Simulation summary

DFT-r2SCAN gives SrCa₂La (R3̄m, rhombohedral) a plasma frequency ωp of 1.58 eV, a Fermi velocity vF (rms) of 1.97 ×10⁵ m/s, a bulk resistivity × electron mean free path of 43.4 ×10⁻¹⁶ Ω m², a smallest principal plasma frequency of 1.55 eV, a maximum Drude plasma frequency of 1.65 eV and a ρλ product along the best axis of 40.7 ×10⁻¹⁶ Ω m².
DFT-r2SCAN predicts that Li₃AuS₂ (Ibam, orthorhombic) has an elastic stiffness constant C11 of 65.1 GPa, an elastic stiffness constant C12 of 36.3 GPa, an elastic stiffness constant C13 of 25.2 GPa, an elastic stiffness constant C22 of 64.3 GPa, an elastic stiffness constant C23 of 27.0 GPa and an elastic stiffness constant C33 of 72.4 GPa.